[r2SCAN] CaN4Y4 (P2_1/m, No. 11): density = 4.96 g/cm3, formation energy with respect to competing phases = 82 meV per atom, cohesive energy (E_coh) = 5.85 eV/atom
[r2SCAN+rVV10] Ag (Im-3m, No. 229): density = 10.49 g/cm3, formation energy with respect to competing phases = 36 meV per atom, cohesive energy (E_coh) = 3.13 eV/atom, Fermi-level density of states = 0.27 per eV per atom; vs measured: Ag (fcc, Fm-3m): cohesive energy 2.95 eV per atom; Ag (phase not stated): density 10.5 g/cm³ (293 K, cubic)
[r2SCAN] IrPt (R-3m): density = 21.84 g/cm3, cohesive energy (E_coh) = 6.31 eV/atom, Fermi-level density of states = 1.232 per eV per atom
[r2SCAN] Al3CaK3Mg5P8 (P1, No. 1): density = 2.22 g/cm3, formation energy with respect to competing phases = 28 meV per atom, cohesive energy (E_coh) = 3.43 eV/atom
[r2SCAN+D4] Li3Ag14IBr18 (P31m): density = 5.02 g/cm3, formation energy with respect to competing phases = 92 meV per atom
[r2SCAN+rVV10] Pt3Rh6Se16 (P2/m, No. 10): density = 7.84 g/cm3, formation energy with respect to competing phases = 123 meV per atom, cohesive energy (E_coh) = 4.23 eV/atom, Fermi-level density of states = 0.46 per eV per atom
[r2SCAN+U] O13Si4V4 (P-1, No. 2): density = 3.68 g/cm3, formation energy with respect to competing phases = 78 meV per atom
[r2SCAN+rVV10] PbF2 (Fm-3m): density = 7.96 g/cm3, formation energy with respect to competing phases = 13 meV per atom, cohesive energy (E_coh) = 4.20 eV/atom; vs measured: density 7.79 g/cm³ (fluorite, 300 K, X-ray density); PbF2 (phase not stated): cohesive energy 3.51 eV per atom (heats of formation)
[BEEF-vdW] Cd3Pt5 (P4/mmm, No. 123): density = 15.63 g/cm3, Fermi-level density of states = 0.84 per eV per atom
[r2SCAN+rVV10] RbSn12Te12I (R-3): density = 6.10 g/cm3, formation energy with respect to competing phases = 53 meV per atom, cohesive energy (E_coh) = 3.18 eV/atom
[r2SCAN] Hf5N8Na2Sc2 (P-3m1, No. 164): density = 8.62 g/cm3, formation energy with respect to competing phases = 26 meV per atom, cohesive energy (E_coh) = 6.51 eV/atom, Fermi-level density of states = 0.19 per eV per atom
[r2SCAN] BaO3Pt (Pm-3m, No. 221): density = 9.38 g/cm3, cohesive energy (E_coh) = 4.77 eV/atom, Fermi-level density of states = 0.582 per eV per atom
[r2SCAN+rVV10] As32NaSc36Te8 (P3m1, No. 156): density = 4.88 g/cm3, formation energy with respect to competing phases = 31 meV per atom, cohesive energy (E_coh) = 5.04 eV/atom, Fermi-level density of states = 0.16 per eV per atom
[r2SCAN+U] Li3Cr2(AsO4)3 (Ia-3d): density = 4.23 g/cm3, formation energy with respect to competing phases = 9 meV per atom
[r2SCAN] FeBAs (Cmcm): density = 6.19 g/cm3, formation energy with respect to competing phases = 256 meV per atom, cohesive energy (E_coh) = 4.51 eV/atom, Fermi-level density of states = 0.41 per eV per atom
[r2SCAN+U] La2Ni2O5 (C2/c, No. 15): density = 6.89 g/cm3, formation energy with respect to competing phases = 92 meV per atom
[r2SCAN+rVV10] Y10O9(O2)6 (P1): density = 5.23 g/cm3, formation energy with respect to competing phases = 39 meV per atom, cohesive energy (E_coh) = 6.48 eV/atom
[r2SCAN+D4] Lu4Hf3Se12 (C2/m): density = 7.24 g/cm3, formation energy with respect to competing phases = 49 meV per atom
[r2SCAN] CoGe3Sr (I4mm, No. 107): density = 6.45 g/cm3, formation energy with respect to competing phases = 36 meV per atom, cohesive energy (E_coh) = 3.98 eV/atom, Fermi-level density of states = 0.38 per eV per atom
[r2SCAN] CsO10RbTi3Y2 (P-1, No. 2): density = 4.94 g/cm3, formation energy with respect to competing phases = 22 meV per atom, cohesive energy (E_coh) = 6.34 eV/atom
[r2SCAN] BeCoCuSi (F-43m, No. 216): density = 6.57 g/cm3, formation energy with respect to competing phases = 145 meV per atom, cohesive energy (E_coh) = 4.43 eV/atom, Fermi-level density of states = 0.40 per eV per atom
[r2SCAN+rVV10] Ba3PtO (Pm-3m): density = 7.14 g/cm3, formation energy with respect to competing phases = 184 meV per atom, cohesive energy (E_coh) = 4.48 eV/atom, Fermi-level density of states = 0.69 per eV per atom
[r2SCAN] Ga2IrZr (Cmcm, No. 63): density = 10.57 g/cm3, cohesive energy (E_coh) = 5.39 eV/atom, Fermi-level density of states = 0.373 per eV per atom
[r2SCAN+rVV10] BiPtI (P4/nmm): density = 10.40 g/cm3, formation energy with respect to competing phases = 80 meV per atom, cohesive energy (E_coh) = 3.64 eV/atom, Fermi-level density of states = 0.29 per eV per atom
[r2SCAN] Al4Cu3SbSe6 (R3, No. 146): density = 4.69 g/cm3, formation energy with respect to competing phases = 43 meV per atom, cohesive energy (E_coh) = 3.80 eV/atom
[r2SCAN] NaO10Sr2Ta5 (P2_1/m, No. 11): density = 9.05 g/cm3, cohesive energy (E_coh) = 6.80 eV/atom
[r2SCAN] Al30MnO48Si (P1, No. 1): density = 4.12 g/cm3, formation energy with respect to competing phases = 124 meV per atom, cohesive energy (E_coh) = 6.29 eV/atom
[r2SCAN+rVV10] Pr2VO4(AsO4) (I-4m2): density = 5.09 g/cm3, formation energy with respect to competing phases = 11 meV per atom
[r2SCAN] Co7Ni (Fm-3m, No. 225): density = 9.10 g/cm3, formation energy with respect to competing phases = 17 meV per atom, cohesive energy (E_coh) = 4.71 eV/atom, Fermi-level density of states = 0.77 per eV per atom
[r2SCAN] Magnéli phase O15Ti8: density = 4.28 g/cm3, formation energy with respect to competing phases = 3 meV per atom, cohesive energy (E_coh) = 6.76 eV/atom, Fermi-level density of states = 0.24 per eV per atom
[r2SCAN] HN2P (P2_12_12_1, No. 19): density = 2.57 g/cm3, formation energy with respect to competing phases = -52 meV per atom, cohesive energy (E_coh) = 4.30 eV/atom
[r2SCAN] Fe3Co5NiGaSi2 (Pmn21): density = 7.98 g/cm3, formation energy with respect to competing phases = 27 meV per atom, cohesive energy (E_coh) = 4.89 eV/atom, Fermi-level density of states = 0.38 per eV per atom